{"formula": "HgMg3", "sg": "No. 194", "xc": "PBE", "enthalpy of formation [eV/atom]": -0.16, "measured": "HgMg3 (phase not stated): formation enthalpy -84.5 kJ/mol (298 K, Knudsen effusion mass spectrometry)"}
{"formula": "GaIn3As4", "sg": "No. 215", "case": "uniaxially strained by +0.8% along [111]", "xc": "PBE", "lattice parameter a [angstrom]": 6.088, "density ρ [g/cm3]": 5.254, "mean nearest-neighbor separation [angstrom]": 2.583, "shortest center-to-vertex distance in the In coordination polyhedron [angstrom]": 2.671, "distance from indium to the furthest atom in its first coordination sphere [angstrom]": 2.678, "mean lateral strain ε_lat [%]": -0.177}
{"formula": "PtSnS4", "sg": "No. 10", "xc": "LDA", "electron effective mass m* [m_e]": 0.46}
{"formula": "Hf4CaSrSn2O12", "sg": "No. 139", "case": "in the unit cell of Sn2SrCaTi4O12", "xc": "LDA", "calculated band-gap energy [eV]": 3.01}